Calculated properties

MgTa₄Rh₅ (P4/mmm) was studied in r2SCAN+SOC, where its density of electronic states g(E) within roughly 0.2 eV on either side of the Fermi level equals 0.762 states/eV per atom. Within r²SCAN, the (110) surface of Ta₈Co (I4/mmm) (13.5 Å thick) is found to have a density of electronic states g(E) within roughly 0.2 eV on either side of the Fermi level of 0.901 states/eV per atom. The (001) surface of FeB-type zirconium monogermanide (8.1 Å thick) was studied in GGA-PBEsol, where its density of electronic states g(E) within roughly 0.2 eV on either side of the Fermi level equals 0.623 states/eV per atom. Au₈Cu (I4/mmm) was studied in r2SCAN+D3(BJ), where its density of electronic states g(E) within roughly 0.2 eV on either side of the Fermi level equals 0.257 states/eV per atom. The (100) surface of Ni₄ZnAl (C2/m) (3.8 Å thick) was studied in HSE06, where its density of electronic states g(E) within roughly 0.2 eV on either side of the Fermi level equals 0.670 states/eV per atom. Within r2SCAN+D3(BJ)-ATM, the (110) surface of La₄AgIn (P4/mmm) (8.3 Å thick) is found to have a density of electronic states g(E) within roughly 0.2 eV on either side of the Fermi level of 1.337 states/eV per atom. Within GGA-PBEsol, the (110) surface of Rb4Hg2O (C2/m) (4.1 Å film) is found to have a density of electronic states g(E) within roughly 0.2 eV on either side of the Fermi level of 0.638 states/eV per atom. The (10-11) surface of V2Ru (P-3m1) (10.7 Å film) was studied in optB86b-vdW, where its density of electronic states g(E) within roughly 0.2 eV on either side of the Fermi level equals 0.965 states/eV per atom. A (10-10) film of CrIr₅ (~12 Å slab cut parallel to {11-20} of the hexagonal parent structure, with Rh occupying the outermost Ir sites) was studied in LDA, where its density of electronic states g(E) within roughly 0.2 eV on either side of the Fermi level equals 1.200 states/eV per atom. The (100) surface of Y3Sc7 (C2/m) (8.3 Å film) was studied in LDA, where its density of electronic states g(E) within roughly 0.2 eV on either side of the Fermi level equals 2.188 states/eV per atom. Within LDA (VWN), Pt₂CuZn (I4/mmm) is found to have a density of electronic states g(E) within roughly 0.2 eV on either side of the Fermi level of 0.366 states/eV per atom and a mean Fermi velocity ⟨v_F⟩ of 7.711 10⁵ m/s. The (100) surface of Hf₂Ni₂Au (P4/mbm) (10.4 Å thick) was studied in MS-PBEl, where its density of electronic states g(E) within roughly 0.2 eV on either side of the Fermi level equals 0.590 states/eV per atom. phi-AgIn₂ (I4/mcm) was studied in HSE06, where its density of electronic states g(E) within roughly 0.2 eV on either side of the Fermi level equals 0.361 states/eV per atom. The (110) surface of MgHfPtZn (F4̄3m) (4.5 Å thick) was studied in HSE06, where its density of electronic states g(E) within roughly 0.2 eV on either side of the Fermi level equals 0.463 states/eV per atom. The (101) surface of TiNiCu₂ (P4/nmm) (8.8 Å thick) was studied in TM, where its density of electronic states g(E) within roughly 0.2 eV on either side of the Fermi level equals 0.684 states/eV per atom. double perovskite Ba₂CaReO₆ (I4/m) was studied in r2SCAN+SOC, where its density of electronic states g(E) within roughly 0.2 eV on either side of the Fermi level equals 0.496 states/eV per atom.